Calculated properties

r²SCAN gives migration of the S interstitial in tungsten disilicide (I4/mmm, No. 139) (remark: not checked against measurements) an activation energy for migration in the (001) plane neglecting zero-point energy of 1.04 eV and a migration energy E_m within the (001) plane including zero-point energy of 1.02 eV.
r²SCAN gives migration of the N interstitial in Ti2AlC (P63/mmc, No. 194) (remark: not checked against measurements; reaching this path from the most stable site may cost more) an activation energy for migration in the (001) plane neglecting zero-point energy of 1.42 eV and a migration energy E_m within the (001) plane including zero-point energy of 1.39 eV.
r²SCAN gives migration of the Ar interstitial in ruthenium (P63/mmc, No. 194) (remark: not checked against measurements; the small cell strains the interstitial, raising its energy; the small cell strains the saddle, raising its energy) an activation energy for migration in the (001) plane neglecting zero-point energy of 0.91 eV and a migration energy E_m within the (001) plane including zero-point energy of 0.89 eV.